First-principles data

bare Ru(0001), reaction Ru(tmm)(CO)3 → C7H5O3Ru* + H* (by C-H scission; Ru(tmm)(CO)3 = tricarbonyl(trimethylenemethane)ruthenium) at a full inhibitor layer of acetic acid (bound by AcOH → C2H3O2* + ½ H2; 7.6 per nm²), 1.57 nm² cell by rev-vdW-DF2//r²SCAN+rVV10 (remark: not checked against measurements; from a constrained structure, not a true saddle; the inhibitors move aside, over an unknown barrier) -> transition-state energy (relative to the separated reactants) 5.35 eV, activation barrier (from the adsorbed state) 5.65 eV, shift of the transition-state energy by the inhibitor (inhibited less uninhibited surface, each at its best site) 8.38 eV
SnCl2 on the (101) face of low-cristobalite SiO2 bearing 4.9 single silanol groups per nm², molecular adsorbate, areal density 0.61 nm⁻² by r²SCAN+rVV10 -> shortest bond from adsorbate Sn to surface O 2.31 Å, shortest hydrogen bond (O-H···Cl, from the surface's H to the acceptor) 2.21 Å, largest change in Sn-Cl bond length on adsorption 0.072 Å
H2O adsorbed on silicon (100)-(2×1) with one NH2 and one H on every dimer, the NH2 groups lined up on the same side of the row, molecular adsorbate, areal density 0.85 nm⁻² by RPA@PBEsol//r²SCAN+rVV10 (remark: not checked against measurements) -> adsorption energy (negative if bound) -0.40 eV
fcc Rh Σ11 (113)[1-10] symmetric tilt GB with Zn at the boundary, on Rh sites, solute coverage 8.35 atoms/nm² by LAK + Landauer transport (remark: the same calculation in r2SCAN missed its lab check on pure metals' clean boundaries; may not be converged) -> specific resistance added to the clean boundary's 0.354 fΩ m², specific resistance 0.540 fΩ m², mean electron reflection probability 56.3 %, Landauer conductance per area 1.042 ×10¹⁵ S/m²
heavily doped SiGe (F-43m) with 3.7% substitution of Ge by Al ([Al] = 8.7×10²⁰ cm⁻³), ordered alloy, neutral dopants in a periodic supercell, undoped r2SCAN lattice parameters, without SOC by DFT (r2SCAN) (remark: the same calculation in HSE06 missed its lab check) -> calculated change in the band gap on doping (between the host-like band edges) -0.060 eV
beta-Si3N4, nearest-neighbor V_N–Al_Si pair, charge +1, spin 1/2, on the N site with 3 Si at a mean 1.73 Å, about Cs symmetry, nucleus: N with 3 Si at 1.69 to 1.77 Å, 1.69 Å from the atom with the most spin by hybrid DFT (HSE06) (remark: this charge is never the stable one) -> isotropic ¹⁴N hyperfine coupling a 14.2 MHz, axial ¹⁴N hyperfine coupling b (A∥ = a + 2b) 2.34 MHz, quadrupole coupling eQVzz/h of ¹⁴N -2.08 MHz, field-gradient asymmetry η 0.25, net spin on the atom (in its Voronoi cell) 0.046 electrons, net s spin on the atom (in its PAW sphere) 0.005 electrons
C-type Y2O3, nearest-neighbor N_O–Ge_Y pair, charge 0, C1 symmetry, local vibrational mode: the only one found about its light atoms, mainly a stretch of Ge-N by PBEsol at r²SCAN's lattice (remark: its lab check passed, but had no case like this; the defect has a further local mode, which wasn't calculated) -> harmonic wavenumber 679 cm-1
InGaZnO4 in the amorphous state, O atom (bonded to 1 In, 1 Ga and 1 Zn; 3.71 Å from the defect) at interstitial H (charge +1; as a hydroxyl; nearest metals Ga at 2.4 Å, Zn at 2.5 Å, Zn at 2.7 Å, Zn at 2.8 Å and Ga at 3.0 Å) by DFT (r2SCAN) (remark: not checked against measurements; a learned potential made the glass; without the cell's charged background, about 0.2 eV higher per unit of positive charge; with the core hole its sign may differ) -> initial-state O 1s binding-energy shift (relative to its element's mean in the defect-free film) -0.42 eV, initial-state O 1s binding-energy shift (relative to the same atom without the defect) 0.27 eV
AlN, Ge_N, total magnetic moment 1 μB for q = +4 and 2 μB for q = +3 by DFT (r2SCAN) (remark: one charge is never the lowest (negative U); an unsure charge correction; such barriers missed their lab check, and real ones can be far lower) -> classical capture barrier from the configuration-coordinate curves (hole capture at charge +3) 0.24 eV
isolated neutral He–Pb atom pair, for the lowest-energy unrestricted determinant found by scalar-relativistic r²SCAN -> expectation value of S² (0.1 Å apart) 2.01, expectation value of S² (0.125 Å apart) 2.01, expectation value of S² (0.15 Å apart) 2.01, expectation value of S² (0.2 Å apart) 2.01, expectation value of S² (0.25 Å apart) 2.01, expectation value of S² (0.3 Å apart) 2.01
vacancy-compensated Hf-doped zinc-blende Al0.75Sc0.25N (Hf on 12.5% and vacancies on 4.17% of cation sites), zero pressure, one Al28Sc12Hf6N48 SQS by DFT (r2SCAN) (remark: not checked against measurements) -> energy relative to the wurtzite phase 154.4 meV per formula unit
amorphous mixed oxide of indium, gallium and zinc in the atomic proportions 1:1:2, O atom (bonded to 1 Ga and 3 Zn; 3.87 Å from the defect) at interstitial H (charge +1; as a hydroxyl; nearest metals Ga at 2.4 Å, Zn at 2.5 Å, Zn at 2.6 Å, Zn at 2.8 Å and Ga at 2.9 Å) by DFT (r2SCAN) (remark: not checked against measurements; a learned potential made the glass; without the cell's charged background, about 0.2 eV higher per unit of positive charge; with the core hole its sign may differ) -> initial-state O 1s binding-energy shift (relative to its element's mean in the defect-free film) -0.04 eV, initial-state O 1s binding-energy shift (relative to the same atom without the defect) 0.13 eV
CH3I/Mo(111) adsorption system by r²SCAN+rVV10//rev-vdW-DF2 (remark: the same calculation in rev-vdW-DF2 missed its lab check) -> adsorption energy (negative if bound) -1.33 eV, formation energy (against CH4(g), HI(g) and H2(g)) -0.60 eV
gas-phase reaction Ge(OEt)4 → GeH(OEt)3 + MeCHO by ωB97M(2)//PBE0-D3(BJ) (remark: not checked against measurements) -> reaction enthalpy at 298 K 109.3 kJ/mol
CH3 adsorbed on Si-terminated MnP-type RhSi(011) (axes b < a < c) by detailed balance with unit sticking on rev-vdW-DF2 (remark: this method missed its lab check on binding energies) -> log10 of the desorption rate constant in s⁻¹ (200 °C) -10.8, log10 of the desorption rate constant in s⁻¹ (300 °C) -6.2, log10 of the desorption rate constant in s⁻¹ (400 °C) -3.0
5-coordinated surface site of ScF3 (100), reaction Sc(OCH3)* + F* + Si(CH3)3(OCH3)(g) → Sc(OCH3)2* + SiF(CH3)3(g) at a top Sc atom (originally bonded to 5 F), 1.62 nm² supercell by rev-vdW-DF2//r²SCAN+rVV10 (remark: not checked against measurements) -> reaction energy of the ligand's uptake 0.04 eV